Task: estimate the DD-RSH-CAM result for Au on Hf's site in HfO2 in Pca21.
Answer: nearest-neighbour Au–O distance, charge state -2 2.07 Å, off-center distance of the Au dopant, charge state -2 0.24 Å, nearest-neighbour Au–O distance, charge state -3 2.09 Å and off-center distance of the Au dopant, charge state -3 0.96 Å

Q: What does HSE06 ΔSCF give for an O atom (bonded to 3 Hf at 2.03 to 2.11 Å; 2.6 Å from the defect's centre; 5.2 Å into the amorphous HfO2 from the interface) at an O vacancy (charge 0; 4.2 Å into the amorphous HfO2 from the interface) in a stack of HfO2 on Si(001) (remark: atoms' shifts narrowly missed their lab check; one small model of the interface)?
A: The O 1s CLS vs. the same atom with the defect absent is 0.01 eV.

Q: What does r2SCAN+rVV10 give for ZrO₂ (polar orthorhombic, No. 29) doped with Y and Ta on 6.25% and 6.25% of the cation sites respectively ((001) film with εxx = εyy = +2% in the film plane, one Zr₂₈Y₂Ta₂O₆₄ SQS supercell, homogeneous reversal via space group Pbcm, O atoms traversing the cation planes) (remark: not checked against measurements)?
A: The ferroelectric switching energy barrier is 137.3 meV per formula unit, the total energy change on polarization reversal with the dopant configuration frozen is -0.4 meV per formula unit and the ½ΔP on switching, c-axis component is 70.8 μC cm⁻².

Task: estimate the HSE06 result for monoclinic (P21/c) ZrO2 with Ga on 12.5% of the cation sites and Nb on 12.5% of the cation sites (stress-free, one quasi-random Zr24Ga4Nb4O64 cell) (remark: not checked against measurements).
Answer: mean electronic dielectric constant 4.60

Task: estimate the r2SCAN ΔSCF result for substitutional Y in diamond-cubic Ge (at the measured lattice, charge +1, atom: Ge with 4 Ge at 2.44 to 2.63 Å and 1 Y at 2.89 Å, 2.9 Å from the defect) (remark: such values missed their lab check; one k-point can split like atoms by about 0.3 eV; less sure, as charge may have moved towards the hole).
Answer: Ge 2p core-level shift relative to the perfect crystal 0.24 eV and final-state term of the Ge 2p CLS (referenced to the defect-free bulk) -0.11 eV

Q: What does LDA give for Mg-doped monoclinic HfO₂ (P21/c) with Mg on 3.12% of cation sites and charge-compensating vacancies on 1.56% of O sites (coherent with the (111) plane of the polar phase at 0% biaxial strain, in its own most stable orientation, one SQS supercell (Hf₃₁MgO₆₃)) (remark: not checked against measurements; the monoclinic phase is strongly distorted)?
A: The pseudocubic lattice parameter, shortest axis is 5.007 Å, the intermediate pseudocubic lattice constant is 5.117 Å and the longest pseudocubic lattice parameter is 5.323 Å.

Task: estimate the RPBE ΔSCF on r2SCAN+rVV10 geometries result for a surface Ir atom (bonded to H and 9 Ir; 1.2 Å below the adsorbate-free surface's top heavy atom; one of 2 alike) beside reacted GeH4 (split into GeH2 (on Ir) and 2 × H (on Ir)) on Ir(111)-(2×2) with 0.25 ML of O in fcc sites (θ = 0.98 nm⁻²) (remark: its lab check passed, but had no case like this; other products may be lower).
Answer: iridium 4f7/2 electron binding energy below the Fermi level after calibration against a single experimental peak 60.42 eV and XPS chemical shift of Ir 4f7/2 from the substrate component -0.39 eV

Task: estimate the ωB97M-V//ωB97X-D3(BJ) result for the gas-phase dissociative ionization e⁻ + InCl(OtBu) → In(OtBu)⁺ + Cl + 2 e⁻ (remark: not checked against measurements).
Answer: thermochemical threshold at 0 K 10.21 eV

Task: estimate the r²SCAN result for tetragonal (P42/nmc) Hf0.5Zr0.5O2 with Zn on 3.12% of the cation sites and compensating vacancies on 1.56% of the O sites (clamped to the polar phase's (001) plane at -2% biaxial strain, in its own lowest orientation, one quasi-random Zr16Hf15ZnO63 cell) (remark: not checked against measurements; the tetragonal cell is distorted, and is tetragonal only on average).
Answer: mean electronic dielectric constant 4.78

Task: estimate the HSE06-D3//r2SCAN+rVV10 result for AlCl₃ adsorbed on the α-cristobalite SiO₂ (101) surface (4.9 single silanols nm⁻²) (intact molecule, surface coverage 0.61 nm^-2) (remark: the same calculation in r2SCAN+rVV10 missed its lab check; counts from the monomer, though the vapour can be largely dimers).
Answer: Ead (negative values indicate attraction to the surface) -1.77 eV

Q: What does transition-state theory on optB88-vdW//r2SCAN+rVV10 give for the reaction [CH3O3S]* + Mo(CO)6 → [CH3O3S]Mo(CO)5* + CO at a full inhibitor layer of methanesulfonic acid (bound by MeSO3H → CH3SO3* + ½ H2; 5.9 per nm²), less one molecule per cell, on clean Mo(110) (in-plane cell area 1.54 nm², pressure of the gas 10 Pa) (remark: not checked against measurements; the reference layer relaxed to a lower form; with estimated vibrations)?
A: The Arrhenius parameter Ea for the rate constant from the adsorbed state at 250 °C is 0.98 eV, the log10 k_fwd (k_fwd in s⁻¹, adsorbed reactant) at 250 °C is -0.5, the log10 of the rate constant of the reverse reaction in s⁻¹ at 250 °C is 8.8 and the log10 of the reaction probability per surface collision at 250 °C is -12.2.

Q: What does ωB97M-V//PBE0-D3(BJ) give for the gas-phase reaction SiF(OMe)3 → Si(OMe)3 + F?
A: The BDE at 298 K is 689.5 kJ/mol, the Gibbs energy change on reaction at 298 K and 1 bar is 645 kJ/mol, the Gibbs energy change on reaction at 500 K and 1 bar is 615 kJ/mol and the Gibbs energy change on reaction at 700 K and 1 bar is 584 kJ/mol.